| formula | symmetry | case | functional | calculated E_gap [eV] |
|---|---|---|---|---|
| EuNi4Sb2 | P42/mnm | - | HSE12s | 0.00 |
| CoSn2 | I4/mcm | -0.8% biaxial strain in the (100) plane | WC | 0.00 |
| LiGeBiSe3 | P3m1 | - | PBEsol | 0.72 |
| F6 Ge1 Te1 | R-3, no. 148 | at 5 GPa | LDA | 1.87 |
| Li1 S2 Sb1 | Pnma, no. 62 | - | M06-SX | 2.66 |
| Cu1 F4 Na2 | P21/c, no. 14 | - | rSCAN | 1.51 |
| Li4 O5 U1 | I4/m, no. 87 | +0.75% biaxial strain in the (001) plane | DD-r²SCANH | 5.01 |
| Ga2 P2 Sr1 | P63/mmc, no. 194 | - | GW (G0W0@HSE06) | 0.91 |
| Cd1 Pb2 S4 Sn1 | I4/mmm, no. 139 | - | PBEsol | 0.00 |
| BaRhIrSn2 | I-4m2 | - | r2SCAN | 0.00 |
| Re2 Se5 Sn2 Te3 | P3m1, no. 156 | at 4 GPa | HSE06 | 0.00 |
| SrCaTe4 | P4/nbm | +1.6% uniaxial strain along [110], other dimensions held | HSEsol | 0.69 |
| Pb3 S1 Sn3 Te5 | Cm, no. 8 | -2.4% biaxial strain in the (001) plane, other dimensions held | HSE06 | 0.52 |
| Hf3TiO8 | R-3m | - | r2SCAN | 2.32 |
| Cd1 Hg3 S2 Se2 | R-3m, no. 166 | - | PBEsol | 0.00 |
| C4 Nb2 Ti3 | C2/m, no. 12 | -3.6% biaxial strain in the (010) plane | r2SCAN | 0.00 |